Simulation summary

When the reaction SiH4(g) + H* → SiH3* + H2(g) (exchange with a surface group; the molecule's H atom bonds to the surface group's H atom, and the rest of the molecule stays on the surface) at a surface Al atom on H-covered AlN(0001) (H on three top atoms in four, 1.00 nm² cell) is calculated with r2SCAN+rVV10 (remark: not checked against measurements), the adsorption energy before reaction (negative if bound) is -0.91 eV, the reaction energy (from the separated reactants to the separated products) is -0.39 eV, the reaction energy (from the separated reactants to the adsorbed products, before desorption) is -0.81 eV and the desorption energy of the gaseous product is 0.42 eV.
When Ni single atom + V_S(top) in free-standing 1H-TaS$_{2}$ monolayer (at the transition state for passing through) is calculated with rev-vdW-DF2, the deformation energy of the sheet is 1.77 eV.
We ran HSE06 on r2SCAN geometries on a Zn atom (with a share of the trapped electrons; neighbours O at 1.91, 1.94 and 1.94 Å; nearest metal Zn at 2.42 Å; 3.64 Å from the defect) at interstitial H (charge -1; as a hydroxyl; nearest metals In at 2.7 Å, In at 2.8 Å, Ga at 3.2 Å, In at 3.5 Å and Zn at 3.5 Å) in amorphous InGaZnO$_{4}$ quenched at 270 K/ps (remark: such values missed their lab check; a learned potential made the glass; it may ionize in a larger cell; metals trap two of the electrons, and in HSE06 such forms are almost never as stable as charge +1; the sign means little, as η is near 1) and found that its quadrupole coupling C_Q of ⁶⁷Zn is -8.9 MHz and its field-gradient asymmetry η is 0.94.
When L12 NbRh$_{3}$ is calculated with RPBE (remark: not checked against measurements), the ballistic conductance per area (across the (001) plane) is 0.810 ×10¹⁵ S/m², the ballistic conductance per area (across the (110) plane) is 0.781 ×10¹⁵ S/m², the ballistic conductance per area (across the (111) plane) is 0.789 ×10¹⁵ S/m² and the ballistic conductance per area (mean over all planes) is 0.795 ×10¹⁵ S/m².
When gaseous GeMe3(O2CH)⁻ (doublet, in loosely held pieces, anion of: (formato)trimethylgermane) is calculated with ωB97X-D3(BJ) (remark: the ion is at best metastable), the Hirshfeld charge on the Ge atom is 0.23 e and the Hirshfeld spin population on the Ge atom is 0.71.
We ran ωB97M-V/SMD//B3LYP-D4 with no outer waters on the aqueous equilibrium [Hf(OH)4(H2O)2] + C4H6O6 ⇌ [Hf(C4H3O6)(OH)(H2O)3] + 2 H2O (ligand, in any protonation state: L-tartrate) (remark: not checked against measurements, and ωB97M-V/SMD's mean absolute error on binding constants is 8.1 log units) and found that its log10 of the equilibrium constant at 25 °C is 10.8 and its standard Gibbs energy of reaction at 25 °C is -61.6 kJ/mol.
When the reaction In* + 3 F* + 2 HCOOH(g) → In vacancy + InF(HCOO)2(g) + 2 HF(g) at a top In atom (originally bonded to 6 F) on InF3(01-12) (1.17 nm² cell) is calculated with ωB97M-V//r2SCAN+rVV10 (remark: r2SCAN+rVV10 missed its lab check on which materials etch), the overall reaction energy per atom removed is 3.82 eV.
When adsorbed H$_{2}$S on the hydroxylated (001) surface of monoclinic HfO$_{2}$, with 7.6 bridging OH groups per nm² (coverage 0.95 per nm², intact) is calculated with r2SCAN+rVV10, the deformation energy of the surface is 0.27 eV, the deformation energy of the adsorbate is 0.01 eV, the interaction energy of the deformed adsorbate and surface is -0.95 eV, the nonlocal dispersion term of the adsorption energy is -0.22 eV, the zero-point energy change on adsorption is 0.09 eV and the highest harmonic wavenumber of the adsorbate is 2582 cm-1.
We ran CCSD(T)//ωB97X-D3(BJ) on the gas-phase formation of CoCl(CO)$_{3}$ and Al(CH$_{2}$CHCH$_{2}$)(CH$_{3}$)$_{2}$ from Co(CH$_{2}$CHCH$_{2}$)(CO)$_{3}$ and Al(CH$_{3}$)$_{2}$Cl via ligand exchange (remark: not checked against measurements; a large T1 diagnostic) and found that its reaction enthalpy at 298 K is 162.7 kJ/mol.
We ran r2SCAN-D4//PBE0-D3(BJ) on the gas-phase reaction SiF4(NMe3) → SiF4 + NMe3 (remark: not checked against measurements) and found that its bond dissociation enthalpy at 298 K is 52.6 kJ/mol.
We ran transition-state theory on HSE06-D3(BJ)//r2SCAN+rVV10 on trimethylgallium adsorbed on a full inhibitor layer of aniline (bound by aniline + OH* → C6H6N* + H2O; 4.5 per nm²) on a-Al$_{2}$O$_{3}$ (7.2 OH/nm²) (1.11 nm² cell) (remark: not checked against measurements; one patch of a glass that a learned potential made; the slab has a lower form; with estimated vibrations) and found that its log10 of the rate constant of molecular desorption in s⁻¹ (150 °C) is 12.2 and its log10 of the rate constant of molecular desorption in s⁻¹ (250 °C) is 12.9.
We ran r2SCAN+rVV10 on the etch step (*Si)2Si(OH)2 + H2O(g) → (*Si)Si(OH)3 + *SiH (H2O breaking the Si-Si back bond; once the site has reacted with 1 H2O) on Si(100)-(2×1):H with one H on each dimer atom (1.18 nm² cell) and found that its length of the new Si-O bond in the product is 1.64 Å and its length of the new Si-H bond in the product is 1.49 Å.
When interstitial silicon in ordered In$_{0.125}$Al$_{0.875}$N [No. 8] (an ordered alloy) is calculated with r2SCAN with HSE06 band edges (remark: a lower state may be missing; the guest may have taken a host atom's site), the highest stable charge is 4 e.
We ran harmonic transition-state theory on r2SCAN+rVV10//rev-vdW-DF2 on CCHCHCCCHO* + O* -> CCHCHCCCO* + OH* on Rh (211) (remark: the same calculation in rev-vdW-DF2 missed its lab check on barriers; the slab's lower magnetic state isn't used) and found that its log10 of the forward rate constant in s⁻¹ (200 °C, per site at unit coverages) is -0.5, its log10 of the forward rate constant in s⁻¹ (300 °C, per site at unit coverages) is 1.9, its log10 of the forward rate constant in s⁻¹ (400 °C, per site at unit coverages) is 3.5 and its log10 of the backward rate constant in s⁻¹ (300 °C, per site at unit coverages) is -0.3.
We ran HSE06 on interstitial hydrogen near the interface between amorphous HfO$_{2}$ and the underlying amorphous InGaZn$_{4}$O$_{7}$ (1.1 Å into the amorphous InGaZn4O7 from interface 1, bonded to 1 O at charge +1, bonded to 1 Hf + 1 Zn at charge -1, Fermi level at the VBM of amorphous InGaZn4O7, against H2 molecules) (remark: one site in one model; not checked against measurements) and found that its formation energy (charge +1) is -2.95 eV and its formation energy (charge -1) is 3.57 eV.
We ran detailed balance with unit sticking on optB88-vdW//rev-vdW-DF2 on CO$_{2}$* on Si-terminated IrSi(011) (setting with b < a < c) (remark: the same calculation in rev-vdW-DF2 missed its lab check on binding energies) and found that its log10 of the desorption rate constant in s⁻¹ (200 °C) is 6.6, its log10 of the desorption rate constant in s⁻¹ (300 °C) is 8.2 and its log10 of the desorption rate constant in s⁻¹ (400 °C) is 9.4.